Computed values

According to r2SCAN+rVV10, ScY2Rb3S6 (space group C2/m) has a rigidity modulus of 31.3 GPa, a Young's modulus E of 77.7 GPa, a transverse contraction ratio of 0.24, a density ρ of 3.58 g cm⁻³, a bulk modulus (K) of 50.3 GPa and an elastic anisotropy (universal index) of 0.57.

According to DFT-r2SCAN, Cu2NiCa2 (space group Immm) has an electron occupation of the 3d subshell per nickel atom of 9.1, a DOS-weighted average of E − EF over occupied Ni 3d states of -1.32 eV, an electron occupation of the 3d subshell per copper atom of 9.8 and a DOS-weighted average of E − EF over occupied Cu 3d states of -3.20 eV.

At the DFT-HSE06 level, Fe4Te3S (space group P4mm) shows a calculated smallest direct gap of 1.01 eV and a bandgap calculated with spin–orbit coupling (SOC) of 1.00 eV.

According to DFT-r2SCAN, Ag2SeS3 (space group Cc) has a rigidity modulus of 11.2 GPa, a Young's modulus E of 30.0 GPa, a transverse contraction ratio of 0.34, a density ρ of 4.81 g cm⁻³, a bulk modulus (K) of 28.7 GPa and an elastic anisotropy (universal index) of 1.8.